* third saddle point along the aqueous H2O2-mediated Ga-O bond breaking of Ga(OH)F(H2O)-OGa(OH)2(H2O) (cluster model for Ga2O3), with H2O2 keeping its O-O bond, 3 further explicit waters, etchant at 1 mol/L, a path on which the metal first binds the new group; at this point: Ga-O breaks and H transfer: B3LYP-D4/C-PCM internuclear distance of the scissile Ga–O bond to the leaving group 2.746 Å, imaginary frequency (absolute value) 66 cm-1
* third transition state in the aqueous cleavage of the Ga-O bond of Ga(OH)2(H2O)-OGa(OH)2(H2O) (a cluster model of Ga2O3) by two HF, 3 further explicit waters, etchant at 1 mol/L, its parts already together, a path on which the metal first binds the new group; at this point: Ga-O breaks: B3LYP-D4/C-PCM internuclear distance of the scissile Ga–O bond to the leaving group 3.097 Å, imaginary frequency (absolute value) 85 cm-1